Formula; Space group; measured; Theory; Remark; Magnetization M [Bohr magnetons per atom]
MnCr2O4; Fd-3m; saturation moment per atom 0.166 μB (spinel); r2SCAN; -; 0.29
Sm(OH)2Br; P21/m; -; HSE06+D3; 4f moments left out; 0.00
MnGa4O8; C2/m; -; r2SCAN; the magnetic order is undecided; 0.23
W2CuAl5; P4/mmm; -; r2SCAN; -; 0.00
indium monoselenide; I4/mmm; -; HSE06+D3; -; 0.00
ordered CuIn0.5Al0.5Te0.5S1.5; P1; -; r2SCAN; -; 0.00
Dy2MnTcO6; P21/c; -; r2SCAN+U; 4f moments left out; 0.20
ErNi4As2; P42/mnm; -; r2SCAN; 4f moments left out; 0.00
La3GaO6; Cmc21; -; r2SCAN; -; 0.00
zinc aluminate spinel; -; -; r2SCANh; -; 0.00
A15 Nb3Au; -; -; r2SCAN; the magnetic order is undecided; 0.17
A15 niobium-tin; Pm-3n; -; r2SCAN; the magnetic order is undecided; 0.13
MgAg5; P-62m; -; r2SCAN; -; 0.00
Mg3Nb2O8; C2/m; -; r2SCAN+rVV10; -; 0.00
Hf2Ir5Si3; Cmc21; -; r2SCAN; -; 0.00
Ba3ZnO4; R-3c; -; r2SCAN+rVV10; -; 0.00
ZrMoN; P4/nmm; -; PBEsol; -; 0.00
Y2SbSe; R-3m; -; r2SCAN; -; 0.00
Sr4BiNTe; I4mm; -; r2SCAN+rVV10; -; 0.00
LiHg2GaS4; I-42m; -; r2SCAN; -; 0.00
zircon-type LuVO4; I41/amd; -; HSE06+D3; -; 0.00
RhSi2; Fm-3m; -; r2SCAN; -; 0.00
Gd5C2Cl9; P21/c; -; r2SCAN; the magnetic order is undecided; 0.44
O1-cobalt dioxide; P-3m1; -; r2SCAN+U+rVV10; the magnetic order is undecided; 0.00
Mn2VO5; Pnma; -; r2SCAN+U; -; 0.50
BaMn2O3; Immm; -; r2SCAN; -; 0.00
Pr2MgGeO6; P21/c; -; HSE06; 4f moments left out; 0.00
RbAu4Pb4; P42/nmc; -; r2SCAN+rVV10; -; 0.00
Ag2SnTe2S; Cmc21; -; r2SCAN; -; 0.00
Bi8Te3; R-3m; -; rev-vdW-DF2; -; 0.00
Cu3Au-type TiIr3; -; -; r2SCAN; -; 0.00
Ti3GaC; Cmcm; -; r2SCAN; -; 0.00